Within G0W0+BSE, orthorhombic CBrN (Pmmn) is found to have a binding energy of the first direct exciton of 2.537 eV and a real part of the complex refractive index at 589 nm with excitonic effects of 1.654.

Pb4SnSe4Te (R3m) was studied in PET-OMAD-S (machine-learned potential), where its B0 equals 47 GPa.

Within DFT-PBEsol, monoclinic Na2AuCoO4 (Pm) is found to have a shortest Na–neighbor distance in the first coordination shell of 2.319 Å and a distance from sodium to the furthest atom in its first coordination sphere of 2.589 Å.

rhombohedral Rh2RuAl4 (R3m) (-1% (0001) biaxial strain) was studied in r²SCAN+rVV10, where its average volume per atom equals 14.1 Å^3/atom.

SbSeBr (P63mc) was studied in HSE06+D3, where its second-order elastic constant C33 equals 18.40 GPa, its second-order elastic constant C44 equals 4.98 GPa and its Poisson's ratio (Voigt–Reuss–Hill average) equals 0.271.

Within DFT-HSE06, rhombohedral Y5Zr3N8 (R-3m) is found to have a computed bandgap of 0.00 eV.

Within RPA@r²SCAN, tetragonal Hf3Au (P4/mmm) is found to have a heat of formation of -0.27 eV atom⁻¹.

monoclinic FeCo4Ni2Pd (Pm) was studied in DFT-PBEsol, where its average volume per atom equals 11.2 Å^3/atom.

In2S2Se (I41md) was studied in PET-OMat-S (machine-learned potential), where its B0 equals 17 GPa.

monoclinic GdY3Al4O12 (Pm) (same cell size and shape as GdY3Sc4O12) was studied in HISS, where its electron band mass equals 0.40 m_e.

Within DFT-HSE06, orthorhombic iridium diboride (Pmmn) is found to have a density of states within about 0.2 eV of the Fermi energy of 0.219 states/eV per atom.

Within MGGAC, trigonal Ca6SO2Cl6 (P-31m) is found to have an electron band mass of 0.84 m_e.

Ni2Si (Pnma) (-1.5% biaxial strain in the (100) plane) was studied in DFT-HSE06 (remark: doubtful), where its energy relative to the unstrained structure equals 3.890 meV per atom.

SrMgPF (P4/nmm) was studied in SCAN+rVV10, where its heat of formation equals -2.31 eV atom⁻¹.

cubic Ba2IrN6 (Fm-3m) was studied in DFT-PBEsol, where its heat of formation equals 1.04 eV atom⁻¹.

Within LAK, TaAu5 (P4/mmm) is found to have a density of states within about 0.2 eV of the Fermi energy of 0.407 states/eV per atom.